Simulation summary

Compound & Case & Theory & Remark & Result \\
\hline
unfunctionalized ZrN(100) & ordered monolayer of the phosphonic acid C8H19O3P (R-PO(OH)2 → RPO3H* + ½ H2, R = octyl), 3.82 molecules/nm², 2 per cell & r²SCAN+rVV10 on rev-vdW-DF2 geometries & this kind of calculation missed its lab check; such changes were mostly too negative & ΔΦ 0.39 eV \\
clean Al(111) & ordered monolayer of the carboxylic acid C19H38O2 (R-COOH → RCOO* + ½ H2, R = octadecyl), 4.15 molecules/nm², 2 per cell & BEEF-vdW on rev-vdW-DF2 geometries & this kind of calculation missed its lab check; such changes were mostly too negative; a thicker slab binds a little more weakly & ΔΦ -1.50 eV \\
Si(111), with one OH on each top Si atom & ordered monolayer of the aminosilane C10H17NSi (O-H* + R-SiMe2(NMe2) → O-SiMe2R* + HNMe2, R = phenyl), 3.13 molecules/nm², 2 per cell & BEEF-vdW on rev-vdW-DF2 geometries & this kind of calculation missed its lab check; such changes were mostly too negative; includes a rearrangement of the surface & work function change upon coating (vacuum level shift, no band bending) -0.31 eV \\
unfunctionalized NiAl(110) & ordered monolayer of the phosphonic acid C6H2F5O3P (R-PO(OH)2 → RPO3H* + ½ H2, R = pentafluorophenyl), 3.46 molecules/nm², 2 per cell & rev-vdW-DF2 & this kind of calculation missed its lab check; such changes were mostly too negative & ΔΦ -0.38 eV \\
clean Ti(0001) & ordered monolayer of the phosphonic acid C8H19O3P (R-PO(OH)2 → RPO3H* + ½ H2, R = octyl), 3.37 molecules/nm², 1 per cell & optB88-vdW on rev-vdW-DF2 geometries & this kind of calculation missed its lab check; r2SCAN+rVV10's magnetism here may be an artefact; such changes were mostly too negative; noisy by about 0.05 eV; a packing that reacted further is lower, so the layer may not last; without spin, though the layer may be magnetic & ΔΦ -1.87 eV \\
bare rutile TiO2(110) & ordered monolayer of the thiol C11H24S (R-SH → RS* + H*, R = undecyl, H* on a surface anion), 3.49 molecules per nm², 2 per cell & r²SCAN+rVV10 on rev-vdW-DF2 geometries & this kind of calculation missed its lab check; sensitive to the slab's thickness; such changes were mostly too negative; protons moved, so the layer isn't quite the equation's product & work function change upon coating (vacuum level shift, no band bending) -1.21 eV \\
clean W(110) & ordered monolayer of C6H6O (R-OH → RO* + ½ H2, R = phenyl), 4.72 molecules/nm², 2 per cell & rev-vdW-DF2 & this kind of calculation missed its lab check; such changes were mostly too negative; a ring has leant over, and binds through its carbons & ΔΦ -1.23 eV \\
bare rutile GeO$_2$(110) & ordered monolayer of the sulfonic acid C10H5F17O3S (R-SO3H → RSO3* + H*, R = 1H,1H,2H,2H-perfluorodecyl, H* on a surface anion), 3.74 molecules/nm², 2 per cell & r²SCAN+rVV10 on rev-vdW-DF2 geometries & this kind of calculation missed its lab check; sensitive to the slab's thickness; such changes were mostly too negative & work function change upon coating (vacuum level shift, no band bending) -0.20 eV \\